MnTiO2Br2 (Pmm2) by vdW-DF -> largest spin moment on one atom 4.464 μB
Rb2ZnCoCl6 (#164) by DFT (r2SCAN) -> volume 25.4 Å³ per atom
Cs5RbI6 (#10) by DFT-PBE -> lattice constant a 10.38 Å, lattice constant b 4.639 Å, lattice constant c 13.13 Å, density 4.186 g/cm³, mean distance to the nearest neighbour 3.990 Å, β of the conventional cell 108.4 °
ScBi2TiO6 (#146), biaxial ε∥ = -3%, (0001) plane by DFT-PBE -> strain normal to the (0001) plane 5.573 %
In3TeSeS (Cm), at 3 GPa by r2SCAN+D3(BJ) -> hole mass (harmonic mean over directions) 0.269 m_e
Ge6S3SeTe2 (#12) by rev-vdW-DF2 -> volume 23.4 Å³ per atom
Cs3BrI2 (#139), biaxial ε∥ = -0.75%, (001) plane by DFT (r2SCAN) -> energy relative to the unstrained cell 0.519 meV/atom, mean in-plane stress, positive in tension -0.213 GPa
Pb6C5Ge (#157) by MACE-MPA-0 (machine-learned potential) -> elastic constant C44 29.87 GPa, Poisson's ratio (Hill average) 0.294, longitudinal speed of sound in a polycrystal 3.517 km/s, transverse speed of sound in a polycrystal 1.900 km/s, elastic Debye temperature 229.7 K
RbCuPb2Cl6 (P4/mmm) by DFT (LDA) -> volume 31.0 Å³ per atom
Cs2CdSeSO6 (R3m), at 3 GPa by DFT (r2SCAN) (remark: doubtful) -> hole mass (harmonic mean over directions) 2.561 m_e
Ga2AlAs2Sb (#44), +2.25% strain applied along the [100] axis by optB86b-vdW -> calculated smallest direct gap 0.284 eV
ZrS2, sheet by DFT-PBEsol -> mean in-plane Young's modulus of the sheet 75.52 N/m
Pb2RuNbO6 (#123), biaxial ε∥ = -1%, (001) plane by MACE-MPA-0 (machine-learned potential) -> volume 13.4 Å³ per atom
Ni9GaAl2 (#123), +3% strain applied along the [100] axis by DFT-PBE -> largest spin moment on one atom 0.250 μB
WO3 (Pbcm) by DFT (r2SCAN) (remark: doubtful: it includes the strain energy of another functional's geometry) -> energy of formation -2.27 eV per atom [measured: WO3 (P21/c): formation enthalpy -201.4 kcal/mol]
natrite (Na2CO3), biaxial ε∥ = +1.5%, (001) plane by DFT-PBEsol -> energy relative to the unstrained cell 1.801 meV/atom, mean in-plane stress, positive in tension 1.666 GPa
ordered InP0.8As0.2 (#119), biaxial ε∥ = -1.5%, (001) plane by DFT (r2SCAN) -> hole mass (harmonic mean over directions) 0.145 m_e, energy relative to the unstrained cell 3.589 meV/atom, mean in-plane stress, positive in tension -1.419 GPa
NbAs (#109), lattice parameters set to NbP values by PET-OMat-S (machine-learned potential) -> shear modulus (Hill average) 103.3 GPa, Young's modulus (Hill average) 272.5 GPa, elastic constant C11 373.8 GPa, elastic constant C12 242.6 GPa, elastic constant C13 192.4 GPa, elastic constant C33 298.4 GPa
InCrCN (#123), lattice parameters set to InTiCN values by rSCAN -> net moment 0.61 μB per atom
CoAg3 (#166) by AM05 -> volume 15.2 Å³ per atom
cubic SrTiO3, uniaxial [111] strain of +1.5%, laterally clamped by DFT (LDA) -> mean distance to the nearest neighbour 2.094 Å, shortest distance from Ti to its first shell of neighbours 1.937 Å, longest distance from Ti to its first shell of neighbours 1.937 Å
MnFeCo2 (#99) by DFT-PBEsol (remark: doubtful) -> density of states within about 0.2 eV of the Fermi level 1.499 states/eV per atom, mean Fermi velocity 2.599 10⁵ m/s, spin polarisation near the Fermi level -16.47 %, largest spin moment on one atom 1.522 μB
HfWN (P31m) by SevenNet-0 (machine-learned potential) -> shear modulus (Hill average) 70.75 GPa, Young's modulus (Hill average) 194.6 GPa, elastic constant C11 353.2 GPa, elastic constant C12 211.3 GPa, elastic constant C13 212.0 GPa, elastic constant C33 366.3 GPa
InSbSeTe2, nanosheet, lattice parameters set to BiSbSeTe2 values by DFT-PBE (remark: doubtful) -> electron affinity 4.87 eV